{"formula": "SrO", "sg": "P63/mmc", "xc": "DFT (r2SCAN)", "strongest infrared line wavenumber [cm⁻¹]": 231, "integrated intensity of the strongest infrared absorption band [km/mol]": 776, "total infrared absorption intensity [km/mol]": 1227, "max. polar LO freq. [cm⁻¹]": 477, "experimental value": "SrO (cubic, Fm-3m): zone-centre LO phonon = 487 cm⁻¹"}
{"formula": "CaTiSi2O7", "sg": "C2", "xc": "DFT (r2SCAN)", "strongest infrared line wavenumber [cm⁻¹]": 856, "integrated intensity of the strongest infrared absorption band [km/mol]": 2229, "total infrared absorption intensity [km/mol]": 13015, "max. polar LO freq. [cm⁻¹]": 1106}
{"formula": "cesium tetrafluoroarsenate(III)", "sg": "P21, no. 4", "xc": "DFT (r2SCAN)", "strongest infrared line wavenumber [cm⁻¹]": 365, "integrated intensity of the strongest infrared absorption band [km/mol]": 387, "total infrared absorption intensity [km/mol]": 1307, "max. polar LO freq. [cm⁻¹]": 652}
{"formula": "LiHC2O2", "sg": "P-1", "xc": "DFT (r2SCAN)", "strongest infrared line wavenumber [cm⁻¹]": 1585, "integrated intensity of the strongest infrared absorption band [km/mol]": 848, "total infrared absorption intensity [km/mol]": 2453, "max. polar LO freq. [cm⁻¹]": 3177}
{"formula": "ZnBeSe2", "sg": "Pmc21, no. 26", "xc": "DFT (r2SCAN)", "strongest infrared line wavenumber [cm⁻¹]": 416, "integrated intensity of the strongest infrared absorption band [km/mol]": 401, "total infrared absorption intensity [km/mol]": 1356, "max. polar LO freq. [cm⁻¹]": 547}
{"formula": "ScSbO4", "sg": "Cmmm, no. 65", "xc": "DFT (r2SCAN)", "strongest infrared line wavenumber [cm⁻¹]": 392, "integrated intensity of the strongest infrared absorption band [km/mol]": 2008, "total infrared absorption intensity [km/mol]": 5797, "max. polar LO freq. [cm⁻¹]": 837}
{"formula": "arsenopyrite-type rhodium diphosphide", "xc": "DFT (r2SCAN)", "strongest infrared line wavenumber [cm⁻¹]": 317, "integrated intensity of the strongest infrared absorption band [km/mol]": 674, "total infrared absorption intensity [km/mol]": 1666, "max. polar LO freq. [cm⁻¹]": 462}
{"formula": "Gd3OsO7", "sg": "Amm2, no. 38", "xc": "r2SCAN and HSE06", "strongest infrared line wavenumber [cm⁻¹]": 264, "integrated intensity of the strongest infrared absorption band [km/mol]": 1712, "total infrared absorption intensity [km/mol]": 12527, "max. polar LO freq. [cm⁻¹]": 842}
{"formula": "Al2GeO5", "sg": "Pnnm, no. 58", "xc": "DFT (r2SCAN)", "strongest infrared line wavenumber [cm⁻¹]": 550, "integrated intensity of the strongest infrared absorption band [km/mol]": 977, "total infrared absorption intensity [km/mol]": 5664, "max. polar LO freq. [cm⁻¹]": 937}
{"formula": "Rb2(OH)Br", "sg": "P21/m, no. 11", "xc": "r2SCAN+rVV10 and r2SCAN", "strongest infrared line wavenumber [cm⁻¹]": 521, "integrated intensity of the strongest infrared absorption band [km/mol]": 226, "total infrared absorption intensity [km/mol]": 761, "max. polar LO freq. [cm⁻¹]": 3751}
{"formula": "Ag2IF·H2O", "sg": "P21, no. 4", "xc": "r2SCAN+rVV10 and r2SCAN", "strongest infrared line wavenumber [cm⁻¹]": 3024, "integrated intensity of the strongest infrared absorption band [km/mol]": 1542, "total infrared absorption intensity [km/mol]": 5232, "max. polar LO freq. [cm⁻¹]": 3229}
{"formula": "YPSe4", "sg": "P-1", "xc": "r2SCAN+rVV10 and r2SCAN", "strongest infrared line wavenumber [cm⁻¹]": 464, "integrated intensity of the strongest infrared absorption band [km/mol]": 307, "total infrared absorption intensity [km/mol]": 1220, "max. polar LO freq. [cm⁻¹]": 481}
{"formula": "KNaCuSi4O10", "sg": "P-1", "xc": "r2SCAN and HSE06", "strongest infrared line wavenumber [cm⁻¹]": 983, "integrated intensity of the strongest infrared absorption band [km/mol]": 2342, "total infrared absorption intensity [km/mol]": 11093, "max. polar LO freq. [cm⁻¹]": 1195}
{"formula": "La2Ti4O11", "sg": "C2/c, no. 15", "xc": "DFT (r2SCAN)", "strongest infrared line wavenumber [cm⁻¹]": 335, "integrated intensity of the strongest infrared absorption band [km/mol]": 2168, "total infrared absorption intensity [km/mol]": 23279, "max. polar LO freq. [cm⁻¹]": 830}
{"formula": "PtScTaO6", "sg": "P42nm, no. 102", "xc": "DFT (r2SCAN)", "strongest infrared line wavenumber [cm⁻¹]": 560, "integrated intensity of the strongest infrared absorption band [km/mol]": 2670, "total infrared absorption intensity [km/mol]": 11133, "max. polar LO freq. [cm⁻¹]": 815}
{"formula": "Ba2PN3", "sg": "P-1, no. 2", "xc": "DFT (r2SCAN)", "strongest infrared line wavenumber [cm⁻¹]": 906, "integrated intensity of the strongest infrared absorption band [km/mol]": 1735, "total infrared absorption intensity [km/mol]": 6828, "max. polar LO freq. [cm⁻¹]": 996}
{"formula": "Ba2NbN3", "sg": "C2/c", "xc": "DFT (r2SCAN)", "strongest infrared line wavenumber [cm⁻¹]": 678, "integrated intensity of the strongest infrared absorption band [km/mol]": 1992, "total infrared absorption intensity [km/mol]": 7784, "max. polar LO freq. [cm⁻¹]": 900}
{"formula": "Hg4OF6", "sg": "P63mc, no. 186", "xc": "DFT (r2SCAN)", "strongest infrared line wavenumber [cm⁻¹]": 378, "integrated intensity of the strongest infrared absorption band [km/mol]": 594, "total infrared absorption intensity [km/mol]": 3163, "max. polar LO freq. [cm⁻¹]": 520}
{"formula": "Li4TaN3", "sg": "Ibca, no. 73", "xc": "DFT (r2SCAN)", "strongest infrared line wavenumber [cm⁻¹]": 616, "integrated intensity of the strongest infrared absorption band [km/mol]": 805, "total infrared absorption intensity [km/mol]": 6164, "max. polar LO freq. [cm⁻¹]": 876}
{"formula": "Y4MnSe7", "sg": "Cm", "xc": "r2SCAN+rVV10 and HSE06", "strongest infrared line wavenumber [cm⁻¹]": 166, "integrated intensity of the strongest infrared absorption band [km/mol]": 689, "total infrared absorption intensity [km/mol]": 4340, "max. polar LO freq. [cm⁻¹]": 253}
{"formula": "cesium hexachlororuthenate(IV)", "sg": "Fm-3m, no. 225", "xc": "r2SCAN+rVV10 and HSE06", "strongest infrared line wavenumber [cm⁻¹]": 318, "integrated intensity of the strongest infrared absorption band [km/mol]": 757, "total infrared absorption intensity [km/mol]": 926, "max. polar LO freq. [cm⁻¹]": 342}
{"formula": "Co(C2H8N2)(C2O4)", "sg": "P-1", "xc": "r2SCAN+rVV10 and HSE06", "strongest infrared line wavenumber [cm⁻¹]": 1641, "integrated intensity of the strongest infrared absorption band [km/mol]": 1606, "total infrared absorption intensity [km/mol]": 5738, "max. polar LO freq. [cm⁻¹]": 3473}
{"formula": "CaB2C6", "sg": "Fmm2", "xc": "DFT (r2SCAN)", "strongest infrared line wavenumber [cm⁻¹]": 1400, "integrated intensity of the strongest infrared absorption band [km/mol]": 3401, "total infrared absorption intensity [km/mol]": 9245, "max. polar LO freq. [cm⁻¹]": 1461}
{"formula": "Pb2NdAl3O8", "sg": "Pn-3m, no. 224", "xc": "DFT (r2SCAN)", "strongest infrared line wavenumber [cm⁻¹]": 339, "integrated intensity of the strongest infrared absorption band [km/mol]": 4557, "total infrared absorption intensity [km/mol]": 9729, "max. polar LO freq. [cm⁻¹]": 936}